Simulation summary

Li8Pb intermetallic (I4/mmm), on the lattice of Li8Ge; hybrid DFT (HSE06); D(E) averaged from about 0.2 eV below to about 0.2 eV above EF 0.288 states/eV per atom
Ti2GeN (P63/mmc), +6.75% shear strain between [0001] and [1-100]; DFT (r2SCAN); D(E) averaged from about 0.2 eV below to about 0.2 eV above EF 0.507 states/eV per atom; strain energy Es 23.41 meV/atom; stress in shear 8.590 GPa
Fe6InSi (iron indium silicide) (P-6m2); DFT (LDA); D(E) averaged from about 0.2 eV below to about 0.2 eV above EF 0.864 states/eV per atom; electron spin polarization in an energy window around EF -5.91 %; highest spin magnetic moment among all atomic sites 2.027 μB
MnRuRhGe (F-43m), -2% biaxial strain in the (001) plane; DFT (LDA); D(E) averaged from about 0.2 eV below to about 0.2 eV above EF 0.597 states/eV per atom; mean Fermi velocity ⟨vF⟩ 2.234 10⁵ m/s; electron spin polarization in an energy window around EF 85.23 %; highest spin magnetic moment among all atomic sites 3.112 μB; MCA energy (positive for easy-axis anisotropy) 0.055 meV/atom; K_MCA (> 0 for an easy axis) 0.692 MJ/m³
Ba2SrIrSe6 (Fm-3m); vdW-DF-cx (remark: doubtful: a missing or small moment may come from starting with too little spin, or none); D(E) averaged from about 0.2 eV below to about 0.2 eV above EF 1.363 states/eV per atom
LuSc2ZnN (P4/mmm); DFT (PBEsol); D(E) averaged from about 0.2 eV below to about 0.2 eV above EF 0.887 states/eV per atom; shear modulus (VRH average) 75.38 GPa; polycrystalline Young's modulus (Hill) 183.3 GPa; elastic constant C11 200.3 GPa; elastic constant C12 80.74 GPa; elastic constant C13 44.31 GPa
LaPtPb2Si (I4mm), -1.2% uniaxial strain along [110]; OFR2; D(E) averaged from about 0.2 eV below to about 0.2 eV above EF 0.311 states/eV per atom
Si2C3 (R3m), at 6 GPa; DFT (PBEsol) (remark: doubtful: the cells may differ in a second way, such as a distortion that only some of them made, so their differences needn't come from the stated change); D(E) averaged from about 0.2 eV below to about 0.2 eV above EF 0.062 states/eV per atom
CoAu2AgIn2 intermetallic (R3m); DFT (PBEsol) (remark: doubtful: it relaxed to a cell whose proportions differ from the given one's by over 8%); D(E) averaged from about 0.2 eV below to about 0.2 eV above EF 0.896 states/eV per atom; electron spin polarization in an energy window around EF -54.87 %; highest spin magnetic moment among all atomic sites 1.733 μB
NbRuCoPt intermetallic (Pmmm), +3% biaxial strain in the (001) plane, other dimensions held; hybrid DFT (HSE06); D(E) averaged from about 0.2 eV below to about 0.2 eV above EF 0.278 states/eV per atom; mean Fermi velocity ⟨vF⟩ 6.649 10⁵ m/s
Rh2CoPb intermetallic (I4/mmm); DFT (LDA); D(E) averaged from about 0.2 eV below to about 0.2 eV above EF 1.100 states/eV per atom; mean Fermi velocity ⟨vF⟩ 2.516 10⁵ m/s; electron spin polarization in an energy window around EF -47.70 %; shear modulus (VRH average) 63.64 GPa; polycrystalline Young's modulus (Hill) 173.5 GPa; elastic constant C11 249.6 GPa
WAu4 intermetallic (I4/m); MGGAC; D(E) averaged from about 0.2 eV below to about 0.2 eV above EF 0.913 states/eV per atom
ordered Sc3Te0.5Se0.5 (Amm2); DFT (LDA); D(E) averaged from about 0.2 eV below to about 0.2 eV above EF 1.192 states/eV per atom
Ti2NbSb (titanium niobium antimonide) (Ama2); DFT (PBEsol); D(E) averaged from about 0.2 eV below to about 0.2 eV above EF 1.410 states/eV per atom
Ni2SSe2 (R-3m), at 6 GPa; rev-vdW-DF2; D(E) averaged from about 0.2 eV below to about 0.2 eV above EF 0.601 states/eV per atom
Ir8Ge (iridium germanide) (I4/mmm); MGGAC; D(E) averaged from about 0.2 eV below to about 0.2 eV above EF 1.192 states/eV per atom